First-principles data

With DFT-PBEsol, we obtain for the Mg-doped Σ5 (001) twist grain boundary of fcc Cu (solute concentration per unit boundary area: 1.56 nm⁻²) (remark: the same calculation in r2SCAN missed its lab check) a segregation energy from its most stable site in bulk Cu (negative if bound) (most stable site) of -0.50 eV.